With r2SCAN, we obtain for an O atom (bonded to 2 In and 1 Zn; 2.82 Å from the defect) at interstitial H (charge -1; as H on metal; nearest metals In at 1.7 Å, Ga at 2.9 Å, In at 3.0 Å, In at 3.4 Å and In at 3.4 Å) in amorphous mixed oxide of indium, gallium and zinc in the atomic proportions 3:1:2 (remark: not checked against measurements; a learned potential made the glass; usually not the lowest form at this charge; without the cell's charged background, about 0.2 eV higher per unit of positive charge; with the core hole its sign may differ) an initial-state chemical shift of the O 1s binding energy from its mean in the defect-free film of -0.34 eV and an O 1s binding energy shift in the initial-state approximation, relative to the same atom without the defect of -0.24 eV.